Simulation summary

According to r2SCAN, HfZrIr2Sn2 (P-6) has a mass density of 12.95 g/cm^3, a cohesive energy of the solid of 6.28 eV atom⁻¹ and a DOS(E_F) of 0.33 per eV per atom.
According to r2SCAN, La2CuTiO6 (P21/c) has a mass density of 6.55 g/cm^3 and a cohesive energy of the solid of 6.43 eV atom⁻¹.